Computed values

| compound | case | functional | remark | result |
|---|---|---|---|---|
| SiCl4* dissociation to SiCl3* + Cl* on the CoSi2(110) surface exposing both Co and Si | - | r2SCAN+rVV10//rev-vdW-DF2 | not checked against measurements | ΔEr (each adsorbed species calculated separately) -1.09 eV |
| ionizing electron–AlH(OH)2 collision in the gas phase that yields the AlH(OH) cation, a neutral OH fragment and 2 free electrons | - | CCSD(T)//ωB97X-D3(BJ) | not checked against measurements | thermochemical onset at 0 K 12.64 eV |
| interstitial H in loosely packed, low-density amorphous InGaZnO4 (5.53 g/cm³) | avg. over O sites with 2 O–In, 1 O–Ga and 1 O–Zn bonds | r2SCAN | a learned potential made the glass; not checked against measurements | energy relative to the average O site, charge +1 0.15 eV |
| Al(CH3CH(CH2)CH3)2(EtCp) adsorbed on Al/Co-terminated CoAl(110) | - | rev-vdW-DF2 | the program warned about an electronic state | d_C–H of the adsorbed species 1.17 Å; longest C-C bond length in the adsorbate 1.55 Å |
| gas-phase dissociation Ru(C6H6)(cod)⁺ → Ru(C6H6) + cod⁺ | cod: 1,5-cyclooctadiene | ωB97M-V//ωB97X-D3(BJ) | not checked against measurements; the double hybrid and the other functionals disagree | dissociation energy (T = 0 K) 5.96 eV |
| clean TiC (100) facet | inhibitor layer of butanethiol (bound by BuSH → C4H9S* + H*), lateral cell area: 1.21 nm² | RPBE//r2SCAN+rVV10 | r2SCAN+rVV10 missed its lab check on layers' densities and losses | saturation coverage, until sites run out or further molecules gain over 0.5 eV less than the first 1.6 molecules per nm² |
| 4H-SiC | silicon-site cobalt, 4H polytype, charge 0, spin 1/2, on the hexagonal site of Si, about Cs symmetry, nucleus: C with 3 Si at 1.88 to 1.90 Å and 1 Co at 1.93 Å, 1.93 Å from the atom with the most spin | HSE06 | may be spin-contaminated | ¹³C hyperfine tensor eigenvalue with the smallest absolute value -24.0 MHz; intermediate-magnitude principal value of the ¹³C hyperfine tensor -32.3 MHz; A(¹³C) principal value (largest in magnitude) -76.6 MHz; core spin-polarisation contribution to the ¹³C Fermi contact term 21.3 MHz |
| H_i defect in amorphous In-Ga-Zn oxide, cation ratio In:Ga:Zn = 1:4:1 | - | HSE06 (relaxed in HSE06) | a learned potential made the glass; probably too shallow; leaves out levels buried in the valence band | standard deviation over sites of the occupied Kohn-Sham level of H, charge -1 0.25 eV |
| non-crystalline SiOCN with 11 atom % H (represented by Si40O40N18C10H14) | reaction Si-C + H2O → Si-OH + H-C of one molecule with one Si-C bond, bond with min. ETS among those tested | rev-vdW-DF2 on r2SCAN+rVV10 geometries | barely checked against measurements; the glass is a bond-switching model; probably about 0.2 eV too low, to judge by coupled cluster on molecules | reaction barrier measured from the molecule's most stable state beside the bond 1.28 eV |
| Cl atom transfer from adsorbed Ta(CH3)3Cl2 to the Si-terminated TaSi2(10-12) surface, leaving Ta(CH3)3Cl* | - | r2SCAN+rVV10//rev-vdW-DF2 | the same calculation in rev-vdW-DF2 missed its lab check | forward activation barrier from the adsorbed reactant 0.24 eV; Ea,app (from the gas-phase reactant) -1.02 eV |
| antipolar Pbca-HfO2 with 12.5% of the host cations replaced by indium and 12.5% by tantalum | cell and ions relaxed to zero stress, single Hf24In4Ta4O64 SQS cell | LDA | not checked against measurements | min(apc, bpc, cpc) 4.945 Å; length of the middle pseudocubic axis 5.003 Å; longest pseudocubic axis 5.171 Å |
| (0001) face of beta-Si3N4 bearing 6.0 OH and 6.0 NH species per square nanometre | Hf atom (in Cl3Hf; bonded to 3 Cl, and to O of the surface) of the adsorbed product of the step O-H* + HfCl4 → O-HfCl3* + HCl, adsorbed at an areal density of 0.67/nm² | r2SCAN ΔSCF on r2SCAN+rVV10 geometries | its lab check passed, but had no case like this; the surface is metastable, as it has a lower form; its calibration, in a metal, may not carry over; the product may have lower forms; less sure, as electrons probably drifted into a level that the hole pulls down; less sure for a transition metal in a compound | Hf 4f7/2 BE (vs. E_vac of the adsorbate-free surface, one-point calibration to experiment) 23.40 eV |
| isolated Ir atom on substrate-free 1H-WSe2 single layer with a same-side Se vacancy pair on nearest-neighbour sites of the upper face | - | r2SCAN+rVV10 | this method missed its lab check | Eb at the lowest-energy site, relative to the free atom (positive = bound) 6.23 eV; energy at the penetration transition state, referenced to the free atom -2.58 eV; most favorable site energy measured from bulk iridium 1.35 eV; energy of the penetration transition state referenced to bulk Ir 5.01 eV; energy at the global minimum site vs. adatom on the pristine sheet -3.68 eV; energy at the through-sheet saddle point with respect to an adatom on the defect-free sheet -0.03 eV |
| bare Cu(111) | C atom (in C4FeO4; bonded to O and Fe; one of 2 alike) of reacted Fe(CO)5 (split into C4FeO4 (on Cu) and CO (on Cu)), coverage 1.14 per nm² | r2SCAN on r2SCAN+rVV10 geometries | other products may be lower | net Bader charge of the carbon atom in the ground state 0.92 e; final-state partial charge on C from Bader analysis, including the charge of the core hole 0.28 e; increase in the adsorbate's Bader electron population with the core hole (an overestimate of the charge transfer) 0.86 |
| reaction MoO2(acac)2(g) + 11 H2O2(g) → Mo(s) + 10 CO(g) + 18 H2O(g) | acac: acetylacetonate | ωB97M-V with measured sublimation enthalpies | this method missed its lab check | enthalpy change of the reaction at 298 K -28.28 eV |
| gas-phase dissociation P(tBu)Cl2 → P(tBu)Cl + Cl | - | B2GP-PLYP-D3(BJ)//ωB97X-D3(BJ) | not checked against measurements | bond dissociation energy (BDE) at 0 K 3.41 eV |